Within r2SCAN+SOC, C(B) in cubic Zr3InB (No. 221) (C doping level: 12.5%) is found to have a D(E) averaged from about 0.4 eV below to about 0.4 eV above EF of 0.520 states/eV per atom.